Calculated properties

With PET-OMAD-S (machine-learned potential), we obtain for the (110) CsCl-type TiOs surface (film thickness 6.5 Å) a surface energy σ of 3.0 J/m².

Calculations on the (110) zinc-blende titanium carbide surface (F-43m) (film thickness 5.0 Å) with DFT-PBEsol yield a surface energy σ of 2.1 J/m². When TiC (Fm-3m) is measured, the mean surface energy is 1.19 J/m² (face).

Calculations on the (11-20) surface of GaAlN2 (R3m) (7.9 Å film) with PET-OMat-S (machine-learned potential) yield a surface energy σ of 2.0 J/m².

Calculations on the (010) facet of lead bismuth telluride (Pb2Bi2Te5) (Cm) (film thickness 6.3 Å) with DFT-PBEsol yield a surface energy σ of 0.2 J/m².